Computed values

BaIr₂Sn₂, film, in (010) orientation,, about 12 Å thick (on the ordered crystal's own axes) by DFT (LDA) → work function 4.03 eV
beta-iron monoboride(001) surface, 7.9 Å film by DFT (LDA) → work function 4.93 eV; vs experiment: FeB (Pnma): work function = 3.6 eV
WTe2, Bi substituting for Te in a sheet, 1 in 24 by DFT (r2SCAN) → work function 4.90 eV
BaBi₂B₂O₇ (R32) by DFT (r2SCAN) → energy of formation -2.18 eV/atom
Y3Sc2 (C2/c), (001) surface, 12.4 Å film by DFT (r2SCAN) → surface energy 1.26 J/m2
MgTi₂Sn (P4/mmm) by DFT (PBEsol) → density of states within about 0.4 eV of the Fermi level 1.022 states/eV per atom
SnSi₅C₆ (Pmm2), neutral oxygen interstitial (Oᵢ), 48-atom cell, from the pure elements by LAK (remark: doubtful: it includes the strain energy of another functional's geometry) → defect formation energy 0.17 eV
Zn₂VO₄ (Imma), gold-for-zinc substitution (Au_Zn) (4-fold site), 1 in 8 by N12 → net spin moment of the cell 2.999 μB, largest spin moment on one atom 0.790 μB